Calculated properties

Q: What does r2SCAN give for a (101̄0) slab of Au1 Cu1 Rh2 Sc4 (#166) (5.3-Å-thick slab)?
A: The mean NN distance is 2.621 angstrom, the separation of the film's two opposite outermost atomic planes is 4.029 angstrom and the smallest interatomic separation is 2.564 angstrom.

Task: estimate the r2SCAN result for a (0001) slab of In2 Se1 (#194) (16.9-Å-thick slab).
Answer: mean NN distance 2.976 angstrom, separation of the film's two opposite outermost atomic planes 14.90 angstrom and smallest interatomic separation 2.964 angstrom

Task: estimate the r2SCAN result for a (110) slab of half-Heusler YbPdBi (9.4-Å-thick slab).
Answer: mean NN distance 2.797 angstrom, separation of the film's two opposite outermost atomic planes 7.237 angstrom and smallest interatomic separation 2.743 angstrom

Q: What does r2SCAN give for a (112̄0) slab of C1 Nb1 Sn1 V1 (#187) (4.7-Å-thick slab)?
A: The mean NN distance is 2.225 angstrom, the separation of the film's two opposite outermost atomic planes is 3.992 angstrom and the smallest interatomic separation is 1.981 angstrom.

Q: What does r2SCAN give for a (100) slab of Ca1 Cu1 Ga2 Pd1 (#119) (6.4-Å-thick slab)?
A: The mean NN distance is 2.549 angstrom, the separation of the film's two opposite outermost atomic planes is 4.585 angstrom and the smallest interatomic separation is 2.343 angstrom.

Q: What does PBEsol give for a thin film exposing the (110) face of Mg2 Ti1 Zr1 (thickness ~8 Å, Ag replacing the outermost Mg atoms)?
A: The mean NN distance is 2.766 angstrom, the height difference Δz between the highest and lowest atoms is 6.245 angstrom and the nearest-neighbor distance between a substituted site and the rest of the film is 2.710 angstrom.

Q: What does PBEsol give for a (110) slab of Cr1 Pt5 (#123) (7.7-Å-thick slab) (remark: doubtful)?
A: The mean NN distance is 2.632 angstrom, the separation of the film's two opposite outermost atomic planes is 5.780 angstrom and the smallest interatomic separation is 2.559 angstrom.

Q: What does r2SCAN give for a (110) slab of Co1 Ga1 Ge1 (#216) (9.8-Å-thick slab)?
A: The mean NN distance is 2.391 angstrom, the separation of the film's two opposite outermost atomic planes is 7.900 angstrom and the smallest interatomic separation is 2.371 angstrom.

Q: What does r2SCAN give for a (112̄0) slab of Ge1 La1 Rh1 (#194) (4.2-Å-thick slab)?
A: The mean NN distance is 2.564 angstrom, the separation of the film's two opposite outermost atomic planes is 2.839 angstrom and the smallest interatomic separation is 2.394 angstrom.

Task: estimate the r2SCAN result for the (10-10) surface of Sr2Mg6Sn3 (P-62m) (22.4 Å film).
Answer: mean NN distance 2.990 angstrom, separation of the film's two opposite outermost atomic planes 20.67 angstrom and smallest interatomic separation 2.822 angstrom

Q: What does r2SCAN give for the (11-20) surface of Al2BP2As (P3m1) (3.7 Å film)?
A: The mean NN distance is 2.106 angstrom, the separation of the film's two opposite outermost atomic planes is 2.393 angstrom and the smallest interatomic separation is 1.916 angstrom.

Q: What does r2SCAN give for a (010) slab of As1 Ge1 W1 (#12) (6.5-Å-thick slab)?
A: The mean NN distance is 2.525 angstrom, the separation of the film's two opposite outermost atomic planes is 5.211 angstrom and the smallest interatomic separation is 2.463 angstrom.

Q: What does PBEsol give for a (112̄0) slab of Na1 Pr1 S2 (#166) (4.1-Å-thick slab)?
A: The mean NN distance is 2.640 angstrom, the separation of the film's two opposite outermost atomic planes is 2.004 angstrom and the smallest interatomic separation is 2.614 angstrom.

Task: estimate the r2SCAN result for a (110) slab of Au1 Ca1 Zn3 (#63) (5.1-Å-thick slab).
Answer: mean NN distance 2.604 angstrom, separation of the film's two opposite outermost atomic planes 3.094 angstrom and smallest interatomic separation 2.532 angstrom

Task: estimate the r2SCAN result for a (010) slab of As2 Ga3 In2 N3 (#8) (7.2-Å-thick slab).
Answer: mean NN distance 2.055 angstrom, separation of the film's two opposite outermost atomic planes 6.843 angstrom and smallest interatomic separation 1.848 angstrom

Q: What does PBEsol give for a (101̄0) slab of Se3 Sn2 Sr1 (#164) (11.1-Å-thick slab)?
A: The mean NN distance is 2.800 angstrom, the separation of the film's two opposite outermost atomic planes is 9.880 angstrom and the smallest interatomic separation is 2.614 angstrom.